formula; case; method; remark; result
Ta(NH3)I3(ads) → TaI3(ads) + NH3(ads) on ε-TaN(10-11) (N termination); -; r2SCAN+rVV10//rev-vdW-DF2; "the same calculation in rev-vdW-DF2 missed its lab check; only an estimate, as no saddle converged"; activation energy from the adsorbed reactant 0.76 eV
RuAl(100), Al-terminated: cyclo[CCCHCHCH]* → CHCHCHCC*; -; r2SCAN+rVV10//rev-vdW-DF2; the same calculation in rev-vdW-DF2 missed its lab check; activation energy from the adsorbed reactant 1.89 eV
formation of MoO(NH)Cl2* and OH* from MoO(NH)(OH)Cl2* on the Mo/N-terminated (001) facet of β-phase Mo2N; -; r2SCAN+rVV10//rev-vdW-DF2; the same calculation in rev-vdW-DF2 missed its lab check; activation energy from the adsorbed reactant 0.65 eV
H atom transfer from adsorbed CH2N to the Si-terminated TaSi2(10-12) surface, leaving HCN*; -; optB88-vdW//rev-vdW-DF2; "the same calculation in rev-vdW-DF2 missed its lab check; the surface itself rearranges"; activation energy from the adsorbed reactant 1.50 eV
scission of surface-bound CHCHCC into surface-bound C2H2 and C2 on Mo(110); -; rev-vdW-DF2; this method missed its lab check; activation energy from the adsorbed reactant 0.26 eV
B–O bond cleavage in adsorbed BO on Ir(211), leaving B* and O*; -; r2SCAN+rVV10//rev-vdW-DF2; "the same calculation in rev-vdW-DF2 missed its lab check; the barrier may be too low, as DFT didn't follow the whole path"; activation energy from the adsorbed reactant 1.54 eV
cleavage of one Cl atom from adsorbed TiNCl to form TiN* and Cl* on the N/Ti termination of TiN(100); -; rev-vdW-DF2; this method missed its lab check; activation energy from the adsorbed reactant 1.18 eV
chlorine transfer from adsorbed SiH3Cl to the Si-terminated (10-11) surface of hexagonal MoSi2 to form adsorbed SiH3; -; optB88-vdW//rev-vdW-DF2; "the same calculation in rev-vdW-DF2 missed its lab check; the saddle is mainly another motion than the bond's breaking; further bonds break past the saddle"; "activation energy from the adsorbed reactant 0.25 eV; transition-state energy relative to the gas-phase reactant -0.16 eV"
the reaction Al(CH3)3* → Al(CH3)2* + CH3* on Al/Ni-terminated NiAl(110) precovered with 2.4 acac per nm²; 1.64 nm² cell, acac: acetylacetonate; optB88-vdW//rev-vdW-DF2; the same calculation in rev-vdW-DF2 missed its lab check on clean surfaces' barriers; "activation energy from the adsorbed reactant 0.31 eV; transition-state energy relative to the gas-phase reactant -0.39 eV"
the reaction RhO(Cp)* → Rh(Cp)* + O* on Rh(211); -; optB88-vdW//rev-vdW-DF2; "the same calculation in rev-vdW-DF2 missed its lab check; a bond is so stretched that an adsorbate may be little more than its pieces; the barrier may be far too high, as the path may not begin at the reactant's lowest pose"; activation energy from the adsorbed reactant 0.50 eV
Cu(C2H5)_ads → Cu(C2H4)_ads + H_ads on aluminum-terminated theta-phase CuAl2(001); -; r2SCAN+rVV10//rev-vdW-DF2; "the same calculation in rev-vdW-DF2 missed its lab check; the barrier may be too low, as DFT didn't follow the whole path"; activation energy from the adsorbed reactant 0.71 eV
H loss from adsorbed cyclo[C(CH3)(SiH3)CHCHCHCH] to give adsorbed cyclo[C(CH3)(SiH2)CHCHCHCH] and adsorbed H on Sc/Si-terminated ScSi(010) (axes ordered c < a < b); -; RPBE//rev-vdW-DF2; "the program warned about an electronic state; it probably has a faster way to split"; "activation energy from the adsorbed reactant 0.30 eV; transition-state energy relative to the gas-phase reactant -0.44 eV"
surface reaction SiCl2I2* → SiCl2I* + I* on the Si-terminated IrSi(011) surface (axes b < a < c); -; optB88-vdW//rev-vdW-DF2; "the same calculation in rev-vdW-DF2 missed its lab check; DFT didn't follow the whole path"; "activation energy from the adsorbed reactant 0.12 eV; transition-state energy relative to the gas-phase reactant -0.75 eV"
the reaction Ni(dmap)* → Ni(CH3N(CH2)CH2CH(CH3)O)* + H* on Ni-terminated δ-Ni2Si(100) (axes b < a < c); dmap: 1-dimethylamino-2-propoxide; optB88-vdW//rev-vdW-DF2; "the same calculation in rev-vdW-DF2 missed its lab check; the barrier may be too low, as DFT didn't follow the whole path"; activation energy from the adsorbed reactant 1.33 eV
Ti(CH3)Cl2* → TiCl2* + CH3* reaction on aluminum-terminated γ-TiAl(110); -; RPBE//rev-vdW-DF2; "may include the slab's own magnetism; the saddle has no imaginary mode on a rigid slab; the saddle is mainly another motion than the bond's breaking"; activation energy from the adsorbed reactant 0.74 eV
CH2CHCHCH* dissociation to CH2CHCCH* + H* at the (10-15) surface of ruthenium; -; RPBE//rev-vdW-DF2; -; activation energy from the adsorbed reactant 0.36 eV
H atom transfer from adsorbed CH3CHCH2 to the Al-terminated Al3Ti(110) surface, leaving CH3CHCH*; -; RPBE//rev-vdW-DF2; the reactant is unbound in this method, so this means little; activation energy from the adsorbed reactant 0.80 eV
reaction Zr(N(CH3)2)3* → Zr(N(CH3)2)2* + N(CH3)2* on Si-terminated ZrSi2(021) (axes c < a < b); -; r2SCAN+rVV10//rev-vdW-DF2; the same calculation in rev-vdW-DF2 missed its lab check; activation energy from the adsorbed reactant 0.18 eV
Ni(111): cyclo[C(CHCH2)CHCHCHCH]* → cyclo[C(CHCH)CHCHCHCH]* + H*; -; optB88-vdW//rev-vdW-DF2; the same calculation in rev-vdW-DF2 missed its lab check; activation energy from the adsorbed reactant 0.68 eV
surface reaction CH3CH(CH3)CH3_ads → CH3CH(CH2)CH3_ads + H_ads on IrAl(110), Al/Ir termination; -; optB88-vdW//rev-vdW-DF2; the same calculation in rev-vdW-DF2 missed its lab check; "activation energy from the adsorbed reactant 0.85 eV; transition-state energy relative to the gas-phase reactant 0.30 eV"
SiH3OH* dissociation to SiH2OH* + H* at the (110) surface of tungsten; -; RPBE//rev-vdW-DF2; it probably has a faster way to split; "activation energy from the adsorbed reactant 0.03 eV; transition-state energy relative to the gas-phase reactant -2.16 eV"
reaction SiH3Cl* → SiH3* + Cl* on Si-terminated NiSi2(111) precovered with 3.3 (EtCp) per nm²; slab cell with a surface area of 1.54 nm²; RPBE//rev-vdW-DF2; "the layer has a lower arrangement that the search missed; the barrier may be too high, as the path starts above the reactants' lowest state; the surface itself rearranges; the search may have missed a lower arrangement of the layer; the reactant is unbound in this method, so this means little"; activation energy from the adsorbed reactant 1.88 eV
surface reaction CH3CH2CH2_ads → CH3CHCH2_ads + H_ads on CoAl(110), Al/Co termination; -; rev-vdW-DF2; this method missed its lab check; activation energy from the adsorbed reactant 0.10 eV
surface reaction SiH3SiH2SiH2_ads → SiH2SiH2_ads + SiH3_ads on Mo3Si(110), Si termination; -; RPBE//rev-vdW-DF2; an adsorbate has partly split; activation energy from the adsorbed reactant 0.29 eV
the reaction Al(CH3CH(CH2)CH3)3Br* → Al(CH3CH(CH2)CH3)2Br* + CH3CH(CH2)CH3* on Al-terminated Al3Ta(110); -; r2SCAN+rVV10//rev-vdW-DF2; "the same calculation in rev-vdW-DF2 missed its lab check; only an estimate, as no saddle converged"; activation energy from the adsorbed reactant 0.51 eV
elementary step SiH3F* + * → SiH2F* + H* on C54-TiSi2(111) with Si termination; -; optB88-vdW//rev-vdW-DF2; "the same calculation in rev-vdW-DF2 missed its lab check; DFT didn't follow the whole path; the saddle is mainly another motion than the bond's breaking"; "activation energy from the adsorbed reactant 0.18 eV; transition-state energy relative to the gas-phase reactant -0.20 eV"
elementary step Si2Cl6_ad → 2 SiCl3_ad on Si-terminated CoSi2(111); -; r2SCAN+rVV10//rev-vdW-DF2; "the same calculation in rev-vdW-DF2 missed its lab check; only an estimate, as no saddle converged"; "activation energy from the adsorbed reactant 1.80 eV; transition-state energy relative to the gas-phase reactant 1.29 eV"
surface reaction SiF2I* → SiFI* + F* on the Si-terminated PtSi(011) surface (axes b < a < c); -; rev-vdW-DF2; this method missed its lab check; activation energy from the adsorbed reactant 0.57 eV
NHNH_ad → 2 NH_ad on Cu(111); -; rev-vdW-DF2; this method missed its lab check; "activation energy from the adsorbed reactant 0.71 eV; transition-state energy relative to the gas-phase reactant -0.25 eV"
the reaction Me-amd* → CH3CNCH3* + CH3N* on Al/Sc-terminated Al3Sc(111); Me-amd: N,N'-dimethylacetamidinate; rev-vdW-DF2; this method missed its lab check; activation energy from the adsorbed reactant 0.32 eV
reaction cyclo[CH(Si)CHCHCHCH]* → (Cp)* + Si* on Ru/Si-terminated CsCl-type RuSi(110); -; r2SCAN+rVV10//rev-vdW-DF2; the same calculation in rev-vdW-DF2 missed its lab check; activation energy from the adsorbed reactant 0.57 eV
the reaction Nb(CH3O)5* → Nb(CH3O)4* + CH3O* on Si-terminated NbSi2(10-12); -; optB88-vdW//rev-vdW-DF2; "the same calculation in rev-vdW-DF2 missed its lab check; the saddle has no imaginary mode on a rigid slab"; "activation energy from the adsorbed reactant 0.11 eV; transition-state energy relative to the gas-phase reactant -2.38 eV"